Computed values

1. bare rutile-phase TiO₂ (110) substrate, surface Ti atom (bonded to 5 O, and to O of the adsorbate; 1.3 Å below the adsorbate-free surface's top heavy atom; one of 2 alike) beside reacted acetic acid (split into C2H3O2 (on Ti) and H (on O)), coverage = 0.87/nm2: r²SCAN on r²SCAN+rVV10 geometries (remark: other products may be lower; less sure, as electrons probably drifted into a level that the hole pulls down) Q_Bader of Ti (final state, incl. core-hole charge) 2.12 e
2. TiN(111) slab capped by a complete layer of NH in place of the next N plane, surface Ti atom (bonded to 3 N, and to F of the adsorbate; 0.7 Å above the adsorbate-free surface's top heavy atom) beside reacted NF3 (split into F2HN (with H from the slab, with no bond to the surface) and F (on Ti)), coverage = 1.08/nm2: r²SCAN on r²SCAN+rVV10 geometries (remark: an idealized termination; other products may be lower) Q_Bader of Ti (ground state) 2.11 e, Q_Bader of Ti (final state, incl. core-hole charge) 1.78 e